When an added Cl atom (bonded to 1 Si at 2.14 Å and 1 Hf at 2.73 Å with an angle of 113°; 1.0 Å into the amorphous HfO2 from the interface) at a Si dangling bond (backed by three Si) with added Cl (charge 0; at the interface) in a stack of HfO2 on (001) silicon is calculated with PBEsol ΔSCF on HSE06 geometries (remark: atoms' shifts narrowly missed their lab check; one small model of the interface), the Cl 2p3/2 peak position in binding energy (zero at the Si VBM, one-point experimental calibration) is 199.46 eV.
We ran r2SCAN on an O atom (neighbours Ga at 1.83 Å (which has 4 O), Ga at 1.86 Å (4 O), Zn at 1.89 Å (4 O)) in amorphous Ga-Zn oxide (Ga:Zn = 2:1) (defect-free, quenched sample 5) (remark: not checked against measurements; a learned potential made the glass) and found that its initial-state O 1s core-level binding energy shift relative to the O average in the defect-free film is 0.03 eV.
We ran binary-encounter-Bethe (BEB) theory on Hartree-Fock orbitals with an ωB97M-V threshold on gaseous MnCp(CO)(PF3) (name: carbonyl(cyclopentadienyl)(trifluorophosphine)manganese) (remark: not checked against measurements; a ground state's spin is unsure) and found that its maximum total EI cross section is 20.5 Å² and its E(σ_max) for electron-impact ionization is 93 eV.
We ran HSE06 on r2SCAN geometries on an O atom (bonded to 4 Zn at 1.91 to 2.24 Å) in amorphous In-Zn oxide (In:Zn = 1:5) (defect-free, quenched sample 4) (remark: such values missed their lab check; a learned potential made the glass) and found that its ¹⁷O quadrupolar coupling constant C_Q is 3.93 MHz.
We ran PW6B95-D3(BJ)//ωB97X-D3(BJ) on the initial complex formed between Ta(CH3)3Cl2 and SiCl2 in the gas phase en route to the insertion product Ta(SiCl3)(CH3)3Cl (singlet) (remark: not checked against measurements) and found that its H − H(separated reactants) at 298 K is -20.6 kJ/mol.
We ran rev-vdW-DF2 on Al(acac)(CH3)* → Al(CH3)* + acac* on the Al-terminated NiAl(100) surface (acac: acetylacetonate) and found that its stretched Al-O bond length in the TS geometry (bond breaking) is 3.38 Å, its TS imaginary mode frequency with a frozen slab (absolute value) is 31 cm⁻¹ and its zero-point energy contribution to the forward activation barrier is 0.00 eV.
We ran HSE06 on B on Si's site with added H near the interface of pseudomorphic Si0.75Ge0.25 on Si(001) (3.4 Å into the Si from interface 1) (remark: one site in one model; one charge is only metastable; the passivant doesn't stay bonded at the defect; this method missed its lab check) and found that its thermodynamic charge transition level ε(0/-1) referenced to the Si0.75Ge0.25 valence band maximum is 1.68 eV and its thermodynamic charge transition level ε(0/-2) referenced to the Si0.75Ge0.25 valence band maximum is 1.07 eV.
We ran PBEsol on r2SCAN+rVV10 geometries on BaTiO3 (perovskite, 8 f.u. cell, 2 Ca in place of Ba, 2 Hf in place of Ti) (one quasi-random cell, stress-free, space group Cm, pseudocubic axes a ≤ b ≤ c) (remark: this method missed its lab check) and found that its high-frequency dielectric constant along a is 5.53, its high-frequency dielectric constant along b is 5.53 and its ε_∞ along c is 5.15.